Computed values

r2SCAN gives a Li interstitial paired with a Li atom occupying a Zn lattice site in OZn (q = 0) (remark: such values missed their lab check) an initial-state O 1s core-level binding-energy shift relative to the perfect crystal, averaged over 2 atoms 1.7 Å from the defect center of -0.29 eV, an initial-state O 1s core-level binding-energy shift relative to the perfect crystal, averaged over 2 atoms 2.3 Å from the defect center of -0.69 eV, an initial-state O 1s BE shift vs. pristine bulk (one atom, 3.0 Å from defect center) of 0.14 eV, an initial-state O 1s BE shift vs. pristine bulk (one atom, 3.6 Å from defect center) of 0.06 eV and an initial-state O 1s BE shift vs. pristine bulk (one atom, 3.7 Å from defect center) of 0.07 eV. RPBE ΔSCF on r2SCAN+rVV10 geometries gives an O atom (bonded to 3 W of the surface) of the adsorbed product of the step OH* → O* + H* (earlier: OH is adsorbed alone) on adsorbate-free W (110) facet (coverage = 0.88/nm2) (remark: its lab check passed, but had no case like this; the product may have lower forms) an O 1s BE (vs. EF, one-point calibration to experiment) of 530.57 eV. PBEsol predicts that the band of the scissor of NH2 bonded to Hf (2 modes per cell) at the reacting site after the step N-Hf(NH2)(NMe2)2* + NH3 → N-Hf(NH2)2(NMe2)* + HNMe2 (earlier: Hf(NMe2)4 binds at N-H and loses NMe2 as HNMe2, then NH3 replaces the grafted group's NMe2 with NH2, releasing HNMe2) on NH2/NH-terminated β-Si3N4(0001) (6.0 NH2 nm⁻², 6.0 NH nm⁻²) (simulation cell of 1.5 nm²) (remark: such values missed their lab check in r2SCAN+rVV10; another conformer than in r2SCAN+rVV10; the product may have lower forms) has a harmonic band position averaged over modes with intensities as weights of 1467 cm⁻¹. ωB97M-V//r2SCAN+rVV10 predicts that the ligand transfer F* + HCl → Cl* + HF, which hands Cl to a top Sc atom (originally bonded to 6 F) on hexacoordinate site on the (100) face of ScF3 (cell area 1.62 nm²) (remark: r2SCAN+rVV10 missed its lab check on barriers; a barrierless path may exist; a higher saddle may lie on the way; a lower path may exist) has an activation energy from the adsorbed state of 0.11 eV, a TS energy relative to separated reactants of -0.30 eV and a transition-state energy relative to the adsorbed products of 0.75 eV. r2SCAN+rVV10//rev-vdW-DF2 gives the reaction Ti(CH3)Cl3* → Ti(CH3)Cl2* + Cl* on Si-terminated C54-TiSi2(111) precovered with 17.6 Ti per nm² (1.36 nm² cell) (remark: the same calculation in rev-vdW-DF2 missed its lab check on clean surfaces' barriers; the program warned about an electronic state) an energy of the activated complex relative to the reactant in the gas phase of -5.43 eV. harmonic transition-state theory on r2SCAN+rVV10//rev-vdW-DF2 predicts that the reaction Hf(N(CH3)2)* → Hf(CH3NCH2)* + H* on Si-terminated HfSi(210) (axes b < c < a) (remark: the same calculation in rev-vdW-DF2 missed its lab check on barriers; the barrier may be too low, as DFT didn't follow the whole path) has a log10(kf/s⁻¹) at 200 °C of 5.6, a log10(kf/s⁻¹) at 300 °C of 7.1, a log10(kf/s⁻¹) at 400 °C of 8.1 and a log10 of the reverse rate constant in s⁻¹ at 300 °C, per site at unit coverages of 7.3. harmonic transition-state theory on RPBE//rev-vdW-DF2 predicts that the reaction Ru(MeCp)2* → Ru(cyclo[C(CH2)CHCHCHCH])(MeCp)* + H* on Ru(0001) precovered with 7.5 O per nm² (A = 1.59 nm²) (remark: the barrier may be too high, as the path starts above the reactants' lowest state; may be too fast, as any rise to the separated fragments isn't counted; the reactant is unbound in this method, so this means little) has a log10(kf/s⁻¹) at 200 °C of 1.6, a log10(kf/s⁻¹) at 300 °C of 3.5 and a log10(kf/s⁻¹) at 400 °C of 4.9. r2SCAN+rVV10//rev-vdW-DF2 gives the elementary step H2O* ⟶ OH* + H* on an Ir(211) surface precovered with hexafluoroacetylacetonate at 1.6 nm⁻² (1.82 nm² cell, hfac: hexafluoroacetylacetonate) (remark: not checked against measurements) a ΔE_rxn (species adsorbed separately) of -0.32 eV. HISS gives zinc substituting for hafnium near the interface of amorphous HfO2 on amorphous InGa3Zn2O8 (1.0 Å from interface 1 in a-HfO2, coordinated by 5 O) (remark: one site in one model; a metastable level in HSE06; involves a charge at which the stack's own anions bond to each other; the same calculation in HSE06 missed its lab check) a 0/-1 CTL referenced to the VBM of amorphous InGa3Zn2O8 of 3.21 eV. r2SCAN predicts that a Sr atom occupying a Hf lattice site paired with a Ba atom occupying a Hf lattice site in baddeleyite-type HfO2 (O site (3 × Hf, 2.04–2.14 Å), q = -2) has a Bader charge of one O atom 1.4 Å from the defect center of -0.70 e, a Bader charge of one O atom 2.5 Å from the defect center of -1.34 e, a Bader charge of one Hf atom 2.7 Å from the defect center of 2.56 e, a net Bader charge of one oxygen atom located 2.7 Å from the center of the defect, for the lower-valued of 2 kinds of site there of -1.30 e, a Bader charge on a single O atom at 2.7 Å from the defect centre, the higher of 2 distinct values there of -0.76 e and a mean Bader charge on 2 O atoms at 2.8 Å from the defect centre of -1.33 e. r2SCAN predicts that an O atom (bonded to 1 In and 2 Zn; 3.18 Å from the defect) at interstitial H (charge -1; as a hydroxyl; nearest metals Zn at 2.4 Å, In at 2.6 Å, In at 2.7 Å, Zn at 2.8 Å and In at 2.9 Å) in non-crystalline In-Zn oxide of metal composition In:Zn = 2:1 (remark: not checked against measurements; a learned potential made the glass; it may ionize in a larger cell; metals trap two of the electrons, and in HSE06 such forms are almost never as stable as charge +1; includes a lasting rearrangement of the glass; without the cell's charged background, about 0.2 eV higher per unit of positive charge; with the core hole its sign may differ) has an initial-state contribution to the O 1s binding energy shift from the average over O atoms in the defect-free film of -0.17 eV and an initial-state O 1s core-level binding energy shift relative to the same atom in the defect-free structure of 0.08 eV. G0W0@ωB97X-D3(BJ)//ωB97X-D3(BJ) gives gaseous V(tBu)Cl3 (name: (tert-butyl)trichlorovanadium) (remark: not checked against measurements) a negative of the energy of occupied level 13 relative to vacuum, counted from the highest, degenerate levels grouped of 13.3 eV, a negative of the energy of occupied level 14 relative to vacuum, counted from the highest, degenerate levels grouped of 13.4 eV, a negative of the energy of occupied level 15 relative to vacuum, counted from the highest, degenerate levels grouped of 14.1 eV, a negative of the energy of occupied level 16 relative to vacuum, counted from the highest, degenerate levels grouped of 14.6 eV, a negative of the energy of occupied level 17 relative to vacuum, counted from the highest, degenerate levels grouped of 15.1 eV and a negative of the energy of occupied level 18 relative to vacuum, counted from the highest, degenerate levels grouped of 16.2 eV. RPBE + transition-state theory with a kT/h prefactor gives Si dangling bond back-bonded to one Ge, one O and one Si near the interface of HfO2/SiO2 on Si0.5Ge0.5(001) pseudomorphically strained to Si (0.7 Å into the Si0.5Ge0.5 from interface 1, the upper (001) face of Si0.5Ge0.5 against SiO2, total charge 0, reaction: Si• + NH3 → Si-NH2 + H) (remark: one path at one site in one model; the released atom ends up bonded, not free; not checked against measurements) a common logarithm of the forward rate coefficient in s⁻¹, with zero-point correction, at 125 °C of -20.7, a common logarithm of the forward rate coefficient in s⁻¹, with zero-point correction, at 400 °C of -6.7, a log10 kr (s⁻¹, ZPE-corrected, T = 125 °C) of -4.0 and a log10 kr (s⁻¹, ZPE-corrected, T = 400 °C) of 3.1. r2SCAN gives the bound vacancy–phosphorus pair in cubic Pt (Fm-3m, No. 225) (remark: not checked against measurements; run without spin, though r2SCAN would give the crystal moments) a log₁₀ cv for 50% P trapping at 100 °C (cv in vacancies per host atom) of -16.5, a log₁₀ cv for 50% P trapping at 400 °C (cv in vacancies per host atom) of -9.9 and a log₁₀ cv for 50% P trapping at 800 °C (cv in vacancies per host atom) of -6.9. r2SCAN on HSE06 geometries gives a Ge atom occupying a Zr lattice site paired with a Ge atom occupying a Zr lattice site in monoclinic O2Zr (charge +1, spin 1/2, about Ci symmetry, nucleus: Zr with 7 O at 2.03 to 2.44 Å, 3.92 Å from the atom with the most spin, mean of 2 alike) (remark: the isotropic part is numerically unsure by about 3 MHz; the isotropic part lacks core polarization; in a test radical the isotropic part was over 25% off the all-electron value) a ⁹¹Zr isotropic hyperfine coupling constant of -1.45 MHz. rev-vdW-DF2 predicts that the band of the O-H stretch of OH bonded to Si (the higher in wavenumber of 2 such; one mode per cell) at the reacting site after the step Y-O-H* + HfCl4 → Y-O-HfCl3* + HCl (earlier: YCp3 binds at O-H and loses Cp as CpH, then H2O replaces the grafted group's Cp with OH, releasing CpH (twice)) on α-cristobalite SiO2(101) with 4.9 single silanols per nm² (1.6 nm² cell) (remark: not checked against measurements; one OH had gained or lost an atom beforehand, which the equation doesn't show; the product may have lower forms) has an IR intensity per cell with the field normal to the surface of 39 km/mol. r2SCAN+rVV10 predicts that the removal of one surface atom as AlCl3(g) on pristine AlN(10-10) after adsorption of 9.7 HCl/nm² (cell area 0.93 nm²) (remark: not checked against measurements; a rebuilt layer, which a real surface needn't reach; an upper bound) has a removal energy at the easiest site found, with any ligands taken from the surface of 0.85 eV. HSE06 predicts that interstitial H near the interface of amorphous Al2O3 on ZnO(11-20) (distance 2.3 Å into ZnO from interface 1, bonding: 1 O at q = +1, 2 Zn at q = -1) (remark: one site in one model; one charge is only metastable; this method missed its lab check) has a +1/-1 CTL referenced to the VBM of amorphous Al2O3 of 3.15 eV and a CTL (+1/-1) depth below the a-Al2O3 CBM of 2.29 eV. transition-state theory on rev-vdW-DF2//r2SCAN+rVV10 predicts that the reaction CoCp(CO)2 → Co(C5H5)(CO)* + CO* (dissociative adsorption) on bare TiN(100) surface (surface supercell of 1.16 nm²) (remark: r2SCAN+rVV10 missed its lab check on barriers; its electronic state is in doubt) has a log10[k(100 °C)/s⁻¹], starting from the adsorbed state of 10.0, a log10[k(200 °C)/s⁻¹], starting from the adsorbed state of 10.8, a log10[k(300 °C)/s⁻¹], starting from the adsorbed state of 11.2 and a log10[k(400 °C)/s⁻¹], starting from the adsorbed state of 11.6. RPBE//rev-vdW-DF2 predicts that the reaction SiCl* → Cl* + Si* on Si-terminated NbSi2(10-12) precovered with 3.9 N per nm² (A = 1.53 nm²) (remark: the surface itself rearranges; the layer has a lower arrangement that the search missed; the search may have missed a lower arrangement of the layer) has an activation barrier relative to the adsorbed reactant of 0.73 eV. RPBE at r2SCAN's lattice gives a F self-interstitial paired with a Na atom occupying a Ca lattice site in fluorite CaF2 (charge 0, Cs symmetry, local vibrational mode: the highest of 3, an asymmetric F-F-F stretch) (remark: the structure may be metastable in r2SCAN; the structure changed as it relaxed) a harmonic vibrational frequency (72-site supercell, single k-point) of 602 cm⁻¹. transition-state theory with Eckart tunneling on r2SCAN-D4//ωB97X-D3(BJ) gives the gas-phase reaction Ru(C2H5)Cp(CO)2 + SiF(OH)(OSiH3)2 → Ru(OSiF(OSiH3)2)Cp(CO)2 + C2H6 (second reactant: a molecular model of a silanol beside a fluoride; surface modeled: silica) (remark: not checked against measurements; one step's saddle wasn't found in DFT) a log10 of the bimolecular rate constant in cm³/(molecule·s) at 100 °C (high-pressure limit) of -33.2, a log10 of the bimolecular rate constant in cm³/(molecule·s) at 200 °C (high-pressure limit) of -29.8, a log10 of the bimolecular rate constant in cm³/(molecule·s) at 300 °C (high-pressure limit) of -27.6 and a log10 of the bimolecular rate constant in cm³/(molecule·s) at 400 °C (high-pressure limit) of -26.0. TASK predicts that an As vacancy near the pseudomorphic Al0.25Ga0.75As/GaAs(001) interface (5.0 Å deep in Al0.25Ga0.75As from interface 1, site coordinated by 1 Al and 3 Ga) (remark: one site in one model; a metastable level in HSE06; the defect moves or rebonds away from this site; includes a wider rearrangement of the stack; not converged with the cell's size; the same calculation in HSE06 missed its lab check) has a -2/-3 trap level above the GaAs valence band edge of 0.75 eV. r2SCAN predicts that a vacant Ga site near the interface of Al2O3 on a GaAs(001) substrate with Ga termination (GaAs side of interface 1 (upper cation-terminated (001) face, against Al2O3), 0.8 Å deep, coordinated by 2 As + 2 O) (remark: one site in one model; includes a wider rearrangement of the stack; not converged with the cell's size; the same calculation in HSE06 missed its lab check) has a +1/-1 trap level above the GaAs valence band edge of 0.01 eV.